EAM (force field) gives Pd2Ni5 (Immm) a lowest q = 0 optical phonon frequency ν_opt (minus sign if imaginary) of 67.68 cm-1.
GGA-PBE gives RbFe2In9 (Cmmm) an E_f of 0.01 eV/atom.